DFT results

With r²SCAN, we obtain for Sc3Y2Ga2N7 in R3m (at 3 GPa) a directionally averaged hole effective mass (harmonic mean) of 0.602 m₀.

Calculations on monoclinic gallium telluride with PBEsol+D3(BJ) yield a directionally averaged hole effective mass (harmonic mean) of 0.215 m₀. Experiment gives GaTe (C2/m) a hole mass of 1.34 m_e (monoclinic).